First-principles data

substitutional Ta on Co sites at the Σ11 (113)[1-10] STGB in fluorite CoSi2, solute coverage 1.07 atoms/nm² / DFT (PBEsol) (remark: not checked against measurements) / segregation energy at the most favorable site relative to the corresponding bulk CoSi2 site, negative if segregating: -2.23 eV